Calculated properties

Task: estimate the SevenNet-l3i5 (machine-learned potential) result for the Li(Cd) defect in trigonal CdZn2S2Se (P3m1, no. 156) (1 out of 4).
Answer: substitution energy E_sub -0.71 eV

Task: estimate the PBE result for the (11-20) surface plane of trigonal MgZn3S2Se2 (P3m1, no. 156) (slab thickness = 4.0 Å).
Answer: avg. NN distance rNN 2.333 Å, film thickness (nucleus to nucleus) 2.662 Å and minimum interatomic distance 2.262 Å

Task: estimate the PBEsol result for the B(C) defect in rhombohedral Si3C (R3m, no. 160) (11.1% B doping).
Answer: average DOS within approximately ±0.4 eV of the Fermi level 0.212 states/eV per atom

Task: estimate the r2SCAN result for the (11-20) surface plane of trigonal InAlSb2 (P3m1, no. 156) (slab thickness = 6.7 Å).
Answer: avg. NN distance rNN 2.705 Å, film thickness (nucleus to nucleus) 5.135 Å and minimum interatomic distance 2.643 Å

Q: What does PBE+D3(BJ) give for a two-dimensional (2D) nanosheet of alpha-Bi2Se3 (number of layers: 1)?
A: The electron effective mass m* is 0.11 m₀.

Q: What does PBE give for the (010) surface plane of orthorhombic FeNiB2 (Pmc21, no. 26) (slab thickness = 7.8 Å) (remark: doubtful)?
A: The work function Φ is 5.15 eV.

Q: What does r2SCAN give for the In(Sn) defect in tetragonal KSn2Cl5 (I4/mcm, no. 140) (12.5% In doping)?
A: The a is 8.059 Å, the lattice constant c is 14.03 Å, the average distance from the impurity site to the 2 nearest atoms is 2.564 Å and the volumetric strain based on volume per atom is 0.569 %.

Q: What does PBE give for the Li(Zn) defect (site 1 of 5) in trigonal CdZn5O6 (P3m1, no. 156) (1 out of 15)?
A: The a is 3.312 Å, the lattice constant c is 16.30 Å, the average distance from the impurity site to the 4 nearest atoms is 2.027 Å and the volumetric strain based on volume per atom is -0.893 %.

Q: What does rigid-ion Morse (force field) give for monoclinic Ti2GeO6 (C2, no. 5) (remark: doubtful)?
A: The V/N is 18.5 Å3/atom.

Q: What does PBE give for the (11-20) surface plane of Ru (slab thickness = 4.1 Å)?
A: The avg. NN distance rNN is 2.484 Å, the film thickness (nucleus to nucleus) is 2.475 Å and the minimum interatomic distance is 2.475 Å.

Q: What does LDA give for NbGe2 (P6222)?
A: The average DOS within approximately ±0.4 eV of the Fermi level is 0.372 states/eV per atom.

Task: estimate the PBE+D4 result for the neutral V(Au) defect in tetragonal NaAu2 (I41/amd, no. 141) (24-atom supercell at -0.5% equibiaxial strain parallel to (001), Na-rich growth conditions) (remark: doubtful: it includes the strain energy of another functional's geometry).
Answer: formation energy 0.70 eV